antipolar o-Hf<sub>0.5</sub>Zr<sub>0.5</sub>O<sub>2</sub> (001) film (Pbca, freestanding, 6 cation layers thick), indexed on a 10.0 × 5.2 × 5.1 Å cell, Hf and Zr in alternate planes, bare, doped with 1 La for Hf and 1 interstitial H per 53 Å² cell, dopants in the second cation layer; LDA on r2SCAN+rVV10 geometries (remark: the same calculation in r2SCAN+rVV10 missed its lab check; includes a rearrangement of a face with the dopants in the middle); segregation energy from the film's middle (negative if favorable) -0.912 eV per La